DFT results

1. solid Mo(C6H9)(C5H5)(CO)2 (C6H9 has SMILES C1=CCCC[CH-]1), molecular crystal, space group P21/c, 4 formula units per primitive cell, hypothetical packing copied from the Cr analogue: rev-vdW-DF2 (remark: this method missed its lab check on differences between like compounds; this functional's sublimation energies depend on the pseudopotentials) static sublimation energy (no vibrations) 108.8 kJ/mol, sublimation enthalpy at 298 K (estimated as the static energy minus 2RT) 103.9 kJ/mol, energy to separate the crystal into unrelaxed molecules 110.5 kJ/mol, energy change of a free molecule on relaxing from its shape in the crystal -1.7 kJ/mol
2. Ca-Si co-doped wurtzite GaN with 4.17% Ca and 4.17% Si on the cation sites, stress-free, one quasi-random Ga44Ca2Si2N48 cell, single domain: r2SCAN+rVV10 (remark: not checked against measurements) elastic constant C11 344 GPa, elastic constant C12 134 GPa, elastic constant C13 103 GPa, elastic constant C33 376 GPa, elastic constant C44 91 GPa
3. interstitial O near the interface of amorphous HfO2 on amorphous InGaZn4O7, 4.3 Å into the amorphous HfO2 from interface 1, bonded to 2 Hf + 1 O at charge +2, bonded to 3 Hf at charge -2: r²SCAN (remark: one site in one model; not converged with the cell's size; the same calculation in HSE06 missed its lab check) effective correlation energy U (charge +1) -1.36 eV, effective correlation energy U (charge 0) 2.12 eV, effective correlation energy U (charge -1) -0.79 eV
4. polar orthorhombic (Pca21) ZrO2 with Mg on 3.12% of the cation sites and Ta on 6.25% of the cation sites, stress-free, one quasi-random Zr29Ta2MgO64 cell, single domain, axis 1 the long one and 3 along the polarization as counted from fluorite: PBEsol (remark: not checked against measurements) elastic constant C44 80 GPa, elastic constant C55 81 GPa, elastic constant C66 117 GPa
5. nitrogen incorporated in place of oxygen in an amorphous In-Zn-O network (In-to-Zn ratio of 1 to 2), at an O site originally bonded to Zn at 1.95 Å, Zn at 1.98 Å, In at 2.17 Å, In at 2.28 Å, Fermi level at the conduction band minimum, against ½N2 and ½O2: r²SCAN (remark: a learned potential made the glass; not checked against measurements, and a related check on crystals missed; one site in one model) formation energy (charge +1) 5.24 eV
6. amorphous SiO2 with 4.1 OH per nm², inhibitor layer of dichlorodimethylsilane (bound by SiMe2Cl2 + H* → SiC2H6Cl* + HCl), 1.45 nm² cell, 0.7 molecules per nm²: r2SCAN+rVV10 (remark: one patch of a glass that a learned potential made; the slab has a lower form; this layer may not form) highest occupied level of the slab (relative to vacuum) -7.83 eV, lowest unoccupied level of the slab (relative to vacuum) -1.67 eV
7. amorphous In-Ga-Zn oxide (In:Ga:Zn = 10:1:1), O atom (bonded to 3 In and 1 Ga; to 2 In, 1 Ga and 1 Zn without the defect; 3.64 Å from the defect) at an O vacancy (charge 0; the missing O was bonded to 2 In and 1 Ga; nearest metals In at 1.7 Å, In at 1.8 Å, Ga at 2.2 Å, In at 3.6 Å and Zn at 3.8 Å): r²SCAN (remark: such values missed their lab check; a learned potential made the glass; it may ionize in a larger cell) quadrupole coupling C_Q of ¹⁷O 1.76 MHz, field-gradient asymmetry η 0.67
8. tetragonal PbTiO3(001) thin film (space group P4mm) with platinum (001) top and bottom electrodes shorted together, 17 cation planes thick, ending in TiO2, fcc Pt strained to fit the film, abrupt single-domain model, with Hf in place of all the outermost cations at its top interface, polarized away from the top interface, planes counted from the interface that the polarization points away from: r2SCAN+rVV10 (remark: not checked against measurements) mean cation Bader charge in cation plane 7 2.29 e, mean cation Bader charge in cation plane 8 1.43 e, mean cation Bader charge in cation plane 9 2.29 e, mean cation Bader charge in cation plane 10 1.43 e, mean cation Bader charge in cation plane 11 2.29 e, mean cation Bader charge in cation plane 12 1.43 e